At the DFT-r2SCAN level, an O atom (bonded to 1 Ga and 2 Zn; 2.52 Å from the defect) at an O vacancy holding two H (charge +2; as one H on metal and a hydroxyl; the missing O was bonded to 2 In and 2 Zn; nearest metals In at 1.9 Å, In at 2.1 Å, Zn at 2.4 Å, Zn at 3.1 Å and Ga at 3.6 Å) in a-InGaZnO₄ at a low density of 5.53 g/cm³ (remark: not checked against measurements; a learned potential made the glass; without the cell's charged background, about 0.2 eV higher per unit of positive charge; with the core hole its sign may differ) shows an initial-state chemical shift of the O 1s binding energy from its mean in the defect-free film of 0.19 eV and a defect-induced initial-state shift in the O 1s binding energy of the same atom of 0.54 eV.